HfSiC2 [P63mc] (-0.8% biaxial strain in the (0001) plane) was studied in DFT (PBEsol) (remark: doubtful), where its mean electronic relative permittivity equals 13.69.
Co6Zn2BN [P4/mmm, no. 123] was studied in MACE-MPA-0 (machine-learned potential), where its energy of formation equals -0.06 eV per atom.
Within DFT (r2SCAN), LaY [R3m, no. 160] (biaxial ε∥ = -0.5%, (0001) plane) is found to have a lattice constant a of 3.685 Å, a lattice constant c of 53.44 Å, a density of 5.417 g/cm³, a mean distance to the nearest neighbour of 3.613 Å, a shortest distance from La to its first shell of neighbours of 3.629 Å and a longest distance from La to its first shell of neighbours of 3.769 Å.
Within rev-vdW-DF2, Mo4Te7S [Cm, no. 8] is found to have an energy of formation of -0.33 eV per atom.